Calculated properties

compound	system	method	remark	result
methylated a-SiO2 (SiOCH model) with 2.8 Si-CH3 and 1.4 OH per nm²	reaction [C2H3O2]* + HfCl4 → Cl* + [C2H3O2]HfCl3 at a full inhibitor layer of acetic acid (bound by AcOH + OH* → C2H3O2* + H2O; 0.7 per nm²), supercell area 1.45 nm², p_gas = 10 Pa	transition-state theory on rev-vdW-DF2//r2SCAN+rVV10	not checked against measurements; one patch of a glass that a learned potential made; the slab may have a lower form; with estimated vibrations	log10 of the site-normalised net rate (s⁻¹) at 150 °C, parallel reactions not considered -6.2; log10 of the site-normalised net rate (s⁻¹) at 250 °C, parallel reactions not considered -5.4; log10 of the site-normalised net rate (s⁻¹) at 350 °C, parallel reactions not considered -4.7
amorphous Si3N4 surface with 4.3 NH2 nm⁻² and 4.3 NH nm⁻²	reaction Ru(tmm)(CO)3 → Ru(tmm)(CO)2* + CO (Ru(tmm)(CO)3 = tricarbonyl(trimethylenemethane)ruthenium) at a full inhibitor layer of CF3COOH (bound by CF3COOH + NH2* → C2O2F3* + NH3; 3.4 per nm²), less one molecule per cell,, supercell area 1.16 nm², p_gas = 10 Pa	transition-state theory on optB88-vdW//r2SCAN+rVV10	not checked against measurements; an unconfirmed saddle; its edge-sharing tetrahedra may be unusually reactive; one patch of a glass that a learned potential made; the slab has a lower form; with estimated vibrations	log10 of the site-normalised net rate (s⁻¹) at 150 °C, parallel reactions not considered -11.4; log10 of the site-normalised net rate (s⁻¹) at 250 °C, parallel reactions not considered -9.3; log10 of the site-normalised net rate (s⁻¹) at 350 °C, parallel reactions not considered -7.8
amorphous Al2O3 with 7.2 OH per 100 Å² of surface	reaction O-H* + MoCl5 → O-MoCl4* + HCl at a full inhibitor layer of dichlorodimethylsilane (bound by SiMe2Cl2 + H* → SiC2H6Cl* + HCl; 3.6 per nm²), supercell area 1.11 nm², p_gas = 10 Pa	transition-state theory on HSE06-D3(BJ)//r2SCAN+rVV10	not checked against measurements; from a constrained structure, not a true saddle; one patch of a glass that a learned potential made; the final products' energy is unknown; the slab has a lower form; with estimated vibrations	log10 of the site-normalised net rate (s⁻¹) at 250 °C, parallel reactions not considered -42.6; log10 of the site-normalised net rate (s⁻¹) at 400 °C, parallel reactions not considered -33.6; log10 of the site-normalised net rate (s⁻¹) at 550 °C, parallel reactions not considered -27.9
pristine C54-TiSi2(001)	reaction [C6H6N]* + MoCl5 → Cl* + [C6H6N]MoCl4 at a full inhibitor layer of aniline (bound by aniline → C6H6N* + H*; 4.5 per nm²), supercell area 1.57 nm², p_gas = 10 Pa	transition-state theory on optB88-vdW//r2SCAN+rVV10	not checked against measurements; from a constrained structure, not a true saddle; the adsorbed precursor is ionized, so this holds only at about one per cell; the slab has a lower form; with estimated vibrations	log10 of the site-normalised net rate (s⁻¹) at 250 °C, parallel reactions not considered -12.5; log10 of the site-normalised net rate (s⁻¹) at 400 °C, parallel reactions not considered -9.8; log10 of the site-normalised net rate (s⁻¹) at 550 °C, parallel reactions not considered -8.1
amorphous HfO2 with 6.7 OH per 100 Å² of surface	reaction [C2H3O2]* + HfCl4 → Cl* + [C2H3O2]HfCl3* at a full inhibitor layer of acetic acid (bound by AcOH + OH* → C2H3O2* + H2O; 6.7 per nm²), less one molecule per cell,, supercell area 1.19 nm², p_gas = 10 Pa	transition-state theory on rev-vdW-DF2//r2SCAN+rVV10	not checked against measurements; an unconfirmed saddle; in the adsorbed product the ligand only bridges to the surface; one patch of a glass that a learned potential made; the product can fall back, so it assumes a further step that takes 1 s; with estimated vibrations	log10 of the site-normalised net rate (s⁻¹) at 150 °C, parallel reactions not considered -3.6; log10 of the site-normalised net rate (s⁻¹) at 250 °C, parallel reactions not considered -3.4; log10 of the site-normalised net rate (s⁻¹) at 350 °C, parallel reactions not considered -5.0
pristine TiN(100)	reaction Mo(NtBu)2(NMe2)2 → Mo(NtBu)2(NMe2)* + NMe2* (Mo(NtBu)2(NMe2)2 = bis(tert-butylimido)bis(dimethylamido)molybdenum) at a full inhibitor layer of 3-hexyne (bound by hexyne → C6H9* + ½ H2; 2.8 per nm²), supercell area 1.78 nm², p_gas = 10 Pa	transition-state theory on rev-vdW-DF2//r2SCAN+rVV10	not checked against measurements; a product has no bond to the surface, and might desorb; an unconfirmed saddle; its electronic state is in doubt; other bonds change too; the inhibitors move aside, over an unknown barrier; the product can fall back, so it assumes a further step that takes 1 s; with estimated vibrations	log10 of the site-normalised net rate (s⁻¹) at 150 °C, parallel reactions not considered -29.3; log10 of the site-normalised net rate (s⁻¹) at 250 °C, parallel reactions not considered -25.9; log10 of the site-normalised net rate (s⁻¹) at 350 °C, parallel reactions not considered -24.7
Ru(0001) (clean surface)	reaction HfCp2Cl2 → C10H9Cl2Hf* + H* (by C-H scission; HfCp2Cl2 = dichlorobis(cyclopentadienyl)hafnium) at a full inhibitor layer of acetic acid (bound by AcOH → C2H3O2* + ½ H2; 7.6 per nm²), supercell area 1.57 nm², p_gas = 10 Pa	transition-state theory on optB88-vdW//r2SCAN+rVV10	not checked against measurements; a surface atom is drawn up, over an unknown barrier; from a constrained structure, not a true saddle; the final products' energy is unknown; with estimated vibrations	log10 of the site-normalised net rate (s⁻¹) at 150 °C, parallel reactions not considered -62.4; log10 of the site-normalised net rate (s⁻¹) at 250 °C, parallel reactions not considered -50.8; log10 of the site-normalised net rate (s⁻¹) at 350 °C, parallel reactions not considered -42.9
Si0.5Ge0.5(100)-(2×1), with one H on each dimer atom	reaction Ge-H* + SiHCl3 → Ge-Cl* + SiH2Cl2, 1.22 nm² cell, gas at 10 Pa	transition-state theory on HSE06-D3(BJ)//r2SCAN+rVV10	r2SCAN+rVV10 missed its lab check on sticking probabilities; one random arrangement of the alloy	log10 of the site-normalised net rate (s⁻¹) at 150 °C, parallel reactions not considered -11.4; log10 of the site-normalised net rate (s⁻¹) at 250 °C, parallel reactions not considered -9.1; log10 of the site-normalised net rate (s⁻¹) at 350 °C, parallel reactions not considered -7.6; log10 of the site-normalised net rate (s⁻¹) at 450 °C, parallel reactions not considered -6.4
bare Mo(110)	reaction Mo(NtBu)2(NMe2)2 → Mo(NtBu)(NMe2)2* + NtBu* (Mo(NtBu)2(NMe2)2 = bis(tert-butylimido)bis(dimethylamido)molybdenum) at a full inhibitor layer of acetic acid (bound by AcOH → C2H3O* + O* + ½ H2; 3.9 per nm²), 1.54 nm² cell, gas at 10 Pa	transition-state theory on rev-vdW-DF2//r2SCAN+rVV10	not checked against measurements; an unconfirmed saddle; the inhibitors move aside, over an unknown barrier; the product can fall back, so it assumes a further step that takes 1 s; with estimated vibrations	log10 of the site-normalised net rate (s⁻¹) at 150 °C, parallel reactions not considered -16.5; log10 of the site-normalised net rate (s⁻¹) at 250 °C, parallel reactions not considered -15.0; log10 of the site-normalised net rate (s⁻¹) at 350 °C, parallel reactions not considered -15.5
W(110) (clean surface)	reaction MoO2Cl2 → MoO2Cl* + Cl* at a full inhibitor layer of bis(dimethylamino)dimethylsilane (bound by SiMe2(NMe2)2 → SiC4H12N* + C2H6N*; 1.3 per nm²), less one molecule per cell,, supercell area 1.48 nm², p_gas = 10 Pa	transition-state theory on r2SCAN+rVV10	not checked against measurements; an upper limit; with estimated vibrations	log10 of the site-normalised net rate (s⁻¹) at 250 °C, parallel reactions not considered 4.2; log10 of the site-normalised net rate (s⁻¹) at 400 °C, parallel reactions not considered 4.2; log10 of the site-normalised net rate (s⁻¹) at 550 °C, parallel reactions not considered 4.1
Cu(111) (clean surface)	reaction Hf(NMe2)4 → Hf(NMe2)3* + NMe2* (Hf(NMe2)4 = tetrakis(dimethylamido)hafnium) at a full inhibitor layer of butylamine (bound by BuNH2 → C4H10N* + ½ H2; 6.1 per nm²), supercell area 1.48 nm², p_gas = 10 Pa	transition-state theory on rev-vdW-DF2//r2SCAN+rVV10	not checked against measurements; a surface atom is drawn up, over an unknown barrier; from a constrained structure, not a true saddle; its electronic state is in doubt; the final products' energy is unknown; with estimated vibrations	log10 of the site-normalised net rate (s⁻¹) at 150 °C, parallel reactions not considered -45.7; log10 of the site-normalised net rate (s⁻¹) at 250 °C, parallel reactions not considered -38.0; log10 of the site-normalised net rate (s⁻¹) at 350 °C, parallel reactions not considered -32.7